DFT results

1. AgSTeY [No. 35]: WC (remark: doubtful: it includes the strain energy of another functional's geometry) energy of mixing ΔE_mix (reference states: YAgS2 and YAgTe2, both in space group P-421m) 27.23 meV atom⁻¹